## bimolecular surface reaction of Zn(C2H5)2 and MoOF4 adsorbates to Zn(C2H5)2F and MoOF3 adsorbates on the (110) face of molybdenum
RPBE//rev-vdW-DF2 results
remark: this method puts whole depositions too far uphill; a bond is so stretched that an adsorbate may be little more than its pieces
reaction energy with each species adsorbed separately: -0.41 eV

## reaction CH3CHC(O)CHCCHC* + O* → CH2CHC(O)CHCCHC* + OH* on the Ru(0001) surface
rev-vdW-DF2 results
remark: not checked against measurements
reaction energy with each species adsorbed separately: 0.21 eV